Computed values

Y$_{4}$C$_{5}$(010) (Pbam)/Li$_{2}$Se(111) (Fm-3m) stack by r²SCAN+rVV10 with HSE06 band edges (remark: this method failed a lab check: a barrier's change between two metals on one substrate) => electron barrier 1.39 eV, hole barrier 2.29 eV
Cu2 O1 Y2 Zr2 in I4/mmm by r²SCAN => volume 19.3 Å³/atom